First-principles data

r2SCAN with HSE06's shift gives Te-Ge-Si glass (21 at.% Ge and 19 at.% Si, balance Te) (remark: a learned potential made the glass) a real part of the refractive index at 1550 nm of 3.689.
DFT-r2SCAN gives gallium aluminum tin oxide glass (Ga<sub>0.65</sub>Al<sub>0.29</sub>Sn<sub>0.06</sub>O<sub>1.53</sub>) (remark: a learned potential made the glass) a static dielectric constant of 12.065.